Simulation summary

VO$_{2}$(R), double counting: following, bands: r2scan, kelvin: 600, wavelength: 633 / r²SCAN+DMFT at 600 K with no U on the anions / band gap in the paramagnetic state (DMFT optics): 0.0 eV / DMFT-calculated reflectivity R at λ = 633 nm: 9 % / DMFT-calculated linear absorption coefficient for 633 nm light: 8.4 per μm / optical spectral weight ratio SW_DMFT/SW_band (0.5 eV cutoff): 68 % / DMFT solar absorptance of a flat metal surface: 62 % / daylight transmittance at a film thickness of 10 nm from dynamical mean-field theory: 80 % [experiment: VO2 (phase not stated): optical gap 0.6 eV (threshold of d-d transitions, semiconducting phase, optical absorption)]
Pr2Co2Al [C2/c], double counting: fixed, bands: r2scan, kelvin: 600, wavelength: 5000 / r²SCAN+DMFT at 600 K with a fixed double counting (remark: 4f levels left out) / band gap in the paramagnetic state (DMFT optics): 0.0 eV / DMFT-calculated reflectivity R at λ = 5000 nm: 82 % / DMFT-calculated linear absorption coefficient for 5000 nm light: 25.2 per μm / optical spectral weight ratio SW_DMFT/SW_band (0.5 eV cutoff): 101 % / solar absorptance α$_{s}$ of a planar surface (DMFT): 35 % / daylight transmittance of a 10 nm film of the metal from dynamical mean-field theory: 18 %
Er$_{2}$CoB$_{6}$ [P4/mbm], double counting: fixed, bands: r2scan, kelvin: 600, wavelength: 5000 / r²SCAN+DMFT at 600 K with a fixed double counting (remark: 4f levels left out) / band gap in the paramagnetic state (DMFT optics): 0.0 eV / DMFT-calculated reflectivity R at λ = 5000 nm: 89 % / DMFT-calculated linear absorption coefficient for 5000 nm light: 30.2 per μm / optical spectral weight ratio SW_DMFT/SW_band (0.5 eV cutoff): 96 % / solar absorptance α$_{s}$ of a planar surface (DMFT): 46 % / daylight transmittance of a 10 nm film of the metal from dynamical mean-field theory: 34 %
Co$_{3}$AlSi$_{5}$ [Imm2], double counting: fixed, bands: r2scan, kelvin: 600, wavelength: 5000 / r²SCAN+DMFT at 600 K with a fixed double counting / band gap in the paramagnetic state (DMFT optics): 0.0 eV / DMFT-calculated reflectivity R at λ = 5000 nm: 96 % / DMFT-calculated linear absorption coefficient for 5000 nm light: 61.6 per μm / optical spectral weight ratio SW_DMFT/SW_band (0.5 eV cutoff): 95 % / solar absorptance α$_{s}$ of a planar surface (DMFT): 40 % / daylight transmittance of a 10 nm film of the metal from dynamical mean-field theory: 46 %
Mn$_{2}$FeB$_{4}$ [Immm], double counting: fixed, bands: r2scan, kelvin: 600, wavelength: 5000 / r²SCAN+DMFT at 600 K with a fixed double counting / band gap in the paramagnetic state (DMFT optics): 0.0 eV / DMFT-calculated reflectivity R at λ = 5000 nm: 84 % / DMFT-calculated linear absorption coefficient for 5000 nm light: 29.3 per μm / optical spectral weight ratio SW_DMFT/SW_band (0.5 eV cutoff): 79 % / solar absorptance α$_{s}$ of a planar surface (DMFT): 45 % / daylight transmittance of a 10 nm film of the metal from dynamical mean-field theory: 30 %
Mn$_{5}$Fe$_{3}$Si$_{16}$ [P4/mmm], double counting: fixed, bands: r2scan, kelvin: 600, wavelength: 5000 / r²SCAN+DMFT at 600 K with a fixed double counting / band gap in the paramagnetic state (DMFT optics): 0.0 eV / DMFT-calculated reflectivity R at λ = 5000 nm: 85 % / solar absorptance α$_{s}$ of a planar surface (DMFT): 58 %
CuMn$_{2}$Te$_{3}$ [Imm2], j: 1.3, double counting: fixed, bands: r2scan, kelvin: 600, wavelength: 5000 / r²SCAN+DMFT at 600 K with J = 1.3 eV, no U on the anions and a fixed double counting / band gap in the paramagnetic state (DMFT optics): 0.0 eV / DMFT-calculated reflectivity R at λ = 5000 nm: 79 % / DMFT-calculated linear absorption coefficient for 5000 nm light: 19.9 per μm / optical spectral weight ratio SW_DMFT/SW_band (0.5 eV cutoff): 79 % / DMFT solar absorptance of a flat metal surface: 72 % / daylight transmittance of a 10 nm film of the metal from dynamical mean-field theory: 61 %
Ni$_{6}$SbO$_{8}$ [Fm$\bar{3}$m], double counting: following, bands: r2scan, kelvin: 600, wavelength: 5000 / r²SCAN+DMFT at 600 K with no U on the anions / band gap in the paramagnetic state (DMFT optics): 0.0 eV / DMFT-calculated reflectivity R at λ = 5000 nm: 89 % / DMFT-calculated linear absorption coefficient for 5000 nm light: 18.4 per μm / optical spectral weight ratio SW_DMFT/SW_band (0.5 eV cutoff): 12 % / solar absorptance α$_{s}$ of a planar surface (DMFT): 84 % / daylight transmittance of a 10 nm film of the metal from dynamical mean-field theory: 77 %
CuMn$_{3}$Te$_{4}$ [P$\bar{4}$3m], double counting: fixed, bands: r2scan, kelvin: 600, wavelength: 5000 / r²SCAN+DMFT at 600 K with no U on the anions and a fixed double counting / band gap in the paramagnetic state (DMFT optics): 0.0 eV / DMFT-calculated reflectivity R at λ = 5000 nm: 71 % / DMFT-calculated linear absorption coefficient for 5000 nm light: 14.4 per μm / optical spectral weight ratio SW_DMFT/SW_band (0.5 eV cutoff): 48 % / solar absorptance α$_{s}$ of a planar surface (DMFT): 66 % / daylight transmittance of a 10 nm film of the metal from dynamical mean-field theory: 50 %
Sr$_{3}$Ni$_{2}$(CN$_{2}$)N$_{2}$ [P$\bar{4}$m2], double counting: following, bands: r2scan, kelvin: 600, wavelength: 5000 / r²SCAN+DMFT at 600 K with no U on the anions / band gap in the paramagnetic state (DMFT optics): 0.0 eV / DMFT-calculated reflectivity R at λ = 5000 nm: 71 % / DMFT-calculated linear absorption coefficient for 5000 nm light: 26.9 per μm / optical spectral weight ratio SW_DMFT/SW_band (0.5 eV cutoff): 83 % / solar absorptance α$_{s}$ of a planar surface (DMFT): 69 % / daylight transmittance of a 10 nm film of the metal from dynamical mean-field theory: 79 %
HgNiMn$_{2}$O$_{6}$ [R$\bar{3}$], u: 7.8, double counting: following, bands: r2scan, kelvin: 600, wavelength: 633 / r²SCAN+DMFT at 600 K with U = 7.8 eV and no U on the anions / band gap in the paramagnetic state (DMFT optics): 1.5 eV / DMFT-calculated reflectivity R at λ = 633 nm: 28 % / DMFT-calculated linear absorption coefficient for 633 nm light: 11.7 per μm / photon energy at which an insulator's DMFT absorption coefficient reaches 5 μm⁻¹: 1.7 eV / DMFT solar absorptance of an insulating film 200 nm thick: 54 %
TaV3O6 [R3], double counting: fixed, bands: r2scan, kelvin: 600, wavelength: 633 / r²SCAN+DMFT at 600 K with no U on the anions and a fixed double counting (remark: as a metal, which may be false) / band gap in the paramagnetic state (DMFT optics): 0.0 eV / DMFT-calculated reflectivity R at λ = 633 nm: 19 % / DMFT-calculated linear absorption coefficient for 633 nm light: 12.1 per μm / optical spectral weight ratio SW_DMFT/SW_band (0.5 eV cutoff): 18 % / DMFT solar absorptance of a flat metal surface: 80 % / daylight transmittance of a 10 nm film of the metal from dynamical mean-field theory: 70 %
Li$_{2}$HfV$_{6}$N$_{9}$ [P6$_{3}$/mcm], double counting: following, bands: r2scan, kelvin: 600, wavelength: 5000 / r²SCAN+DMFT at 600 K with no U on the anions / band gap in the paramagnetic state (DMFT optics): 0.0 eV / DMFT-calculated reflectivity R at λ = 5000 nm: 87 % / DMFT-calculated linear absorption coefficient for 5000 nm light: 26.8 per μm / optical spectral weight ratio SW_DMFT/SW_band (0.5 eV cutoff): 89 % / solar absorptance α$_{s}$ of a planar surface (DMFT): 60 % / daylight transmittance of a 10 nm film of the metal from dynamical mean-field theory: 28 %
CsNaFe4As4 [P4/mmm], double counting: fixed, kelvin: 600, wavelength: 633 / r²SCAN+DMFT at 600 K with no U on the anions and a fixed double counting / band gap in the paramagnetic state (DMFT optics): 0.0 eV / DMFT-calculated reflectivity R at λ = 633 nm: 40 % / DMFT-calculated linear absorption coefficient for 633 nm light: 40.5 per μm / optical spectral weight ratio SW_DMFT/SW_band (0.5 eV cutoff): 75 % / DMFT solar absorptance of a flat metal surface: 57 % / daylight transmittance of a 10 nm film of the metal from dynamical mean-field theory: 45 %
NaRuO$_{2}$ [C2/m], double counting: following, bands: r2scan, kelvin: 600, wavelength: 633 / r²SCAN+DMFT at 600 K with no U on the anions / band gap in the paramagnetic state (DMFT optics): 0.0 eV / DMFT-calculated reflectivity R at λ = 633 nm: 13 % / DMFT-calculated linear absorption coefficient for 633 nm light: 6.1 per μm / optical spectral weight ratio SW_DMFT/SW_band (0.5 eV cutoff): 74 % / DMFT solar absorptance of a flat metal surface: 79 % / daylight transmittance at a film thickness of 10 nm from dynamical mean-field theory: 85 %
α-FeSi$_{2}$, double counting: fixed, bands: r2scan, kelvin: 600, wavelength: 5000 / r²SCAN+DMFT at 600 K with a fixed double counting / band gap in the paramagnetic state (DMFT optics): 0.0 eV / DMFT-calculated reflectivity R at λ = 5000 nm: 81 % / DMFT-calculated linear absorption coefficient for 5000 nm light: 21.2 per μm / optical spectral weight ratio SW_DMFT/SW_band (0.5 eV cutoff): 95 % / solar absorptance α$_{s}$ of a planar surface (DMFT): 55 % / daylight transmittance of a 10 nm film of the metal from dynamical mean-field theory: 29 % [experiment: FeSi2 (orthorhombic β, Cmce): band gap 0.85 eV (298 K, direct)]
Sr4Ti3TaO12 [Im-3m], double counting: following, bands: r2scan, kelvin: 600, wavelength: 5000 / r²SCAN+DMFT at 600 K with no U on the anions / band gap in the paramagnetic state (DMFT optics): 0.0 eV / DMFT-calculated reflectivity R at λ = 5000 nm: 92 % / DMFT-calculated linear absorption coefficient for 5000 nm light: 23.8 per μm / optical spectral weight ratio SW_DMFT/SW_band (0.5 eV cutoff): 89 % / solar absorptance α$_{s}$ of a planar surface (DMFT): 79 % / daylight transmittance of a 10 nm film of the metal from dynamical mean-field theory: 95 %
Ca$_{3}$Ti$_{4}$N$_{7}$ [C2/m], double counting: following, bands: r2scan, kelvin: 600, wavelength: 5000 / r²SCAN+DMFT at 600 K with no U on the anions / band gap in the paramagnetic state (DMFT optics): 0.0 eV / DMFT-calculated reflectivity R at λ = 5000 nm: 82 % / DMFT-calculated linear absorption coefficient for 5000 nm light: 23.9 per μm / optical spectral weight ratio SW_DMFT/SW_band (0.5 eV cutoff): 98 % / solar absorptance α$_{s}$ of a planar surface (DMFT): 72 % / daylight transmittance of a 10 nm film of the metal from dynamical mean-field theory: 72 %
MgV$_{2}$N$_{3}$ [P6$_{3}$/mmc], double counting: following, bands: r2scan, kelvin: 600, wavelength: 5000 / r²SCAN+DMFT at 600 K with no U on the anions / band gap in the paramagnetic state (DMFT optics): 0.0 eV / DMFT-calculated reflectivity R at λ = 5000 nm: 91 % / DMFT-calculated linear absorption coefficient for 5000 nm light: 28.6 per μm / optical spectral weight ratio SW_DMFT/SW_band (0.5 eV cutoff): 83 % / solar absorptance α$_{s}$ of a planar surface (DMFT): 61 % / daylight transmittance of a 10 nm film of the metal from dynamical mean-field theory: 32 %
LiNi$_{6}$O$_{7}$ [R$\bar{3}$], double counting: following, bands: r2scan, kelvin: 600, wavelength: 5000 / r²SCAN+DMFT at 600 K with no U on the anions / band gap in the paramagnetic state (DMFT optics): 0.0 eV / DMFT-calculated reflectivity R at λ = 5000 nm: 76 % / DMFT-calculated linear absorption coefficient for 5000 nm light: 16.2 per μm / optical spectral weight ratio SW_DMFT/SW_band (0.5 eV cutoff): 14 % / solar absorptance α$_{s}$ of a planar surface (DMFT): 77 % / daylight transmittance of a 10 nm film of the metal from dynamical mean-field theory: 82 %
Zn6Mn5Ge3N14 [R3], double counting: fixed, bands: r2scan, kelvin: 600, wavelength: 5000 / r²SCAN+DMFT at 600 K with no U on the anions and a fixed double counting / band gap in the paramagnetic state (DMFT optics): 0.0 eV / DMFT-calculated reflectivity R at λ = 5000 nm: 74 % / DMFT-calculated linear absorption coefficient for 5000 nm light: 16.5 per μm / optical spectral weight ratio SW_DMFT/SW_band (0.5 eV cutoff): 91 % / solar absorptance α$_{s}$ of a planar surface (DMFT): 64 % / daylight transmittance of a 10 nm film of the metal from dynamical mean-field theory: 51 %
FeAl$_{2}$Si [P4$_{2}$/mnm], double counting: fixed, bands: r2scan, kelvin: 600, wavelength: 5000 / r²SCAN+DMFT at 600 K with a fixed double counting / band gap in the paramagnetic state (DMFT optics): 0.0 eV / DMFT-calculated reflectivity R at λ = 5000 nm: 86 % / DMFT-calculated linear absorption coefficient for 5000 nm light: 27.6 per μm / optical spectral weight ratio SW_DMFT/SW_band (0.5 eV cutoff): 96 % / solar absorptance α$_{s}$ of a planar surface (DMFT): 51 % / daylight transmittance of a 10 nm film of the metal from dynamical mean-field theory: 24 %
K$_{3}$Co$_{4}$As$_{4}$ [I$\bar{4}$3m], double counting: fixed, bands: r2scan, kelvin: 600, wavelength: 5000 / r²SCAN+DMFT at 600 K with no U on the anions and a fixed double counting / band gap in the paramagnetic state (DMFT optics): 0.0 eV / DMFT-calculated reflectivity R at λ = 5000 nm: 75 % / DMFT-calculated linear absorption coefficient for 5000 nm light: 17.5 per μm / optical spectral weight ratio SW_DMFT/SW_band (0.5 eV cutoff): 103 % / solar absorptance α$_{s}$ of a planar surface (DMFT): 45 % / daylight transmittance of a 10 nm film of the metal from dynamical mean-field theory: 41 %
Ni$_{2}$InO$_{4}$ [Fd$\bar{3}$m], u: 9.4, double counting: following, bands: r2scan, kelvin: 600, wavelength: 5000 / r²SCAN+DMFT at 600 K with U = 9.4 eV and no U on the anions / band gap in the paramagnetic state (DMFT optics): 0.0 eV / DMFT-calculated reflectivity R at λ = 5000 nm: 80 % / DMFT-calculated linear absorption coefficient for 5000 nm light: 18.9 per μm / optical spectral weight ratio SW_DMFT/SW_band (0.5 eV cutoff): 38 % / DMFT solar absorptance of a flat metal surface: 75 % / daylight transmittance of a 10 nm film of the metal from dynamical mean-field theory: 69 %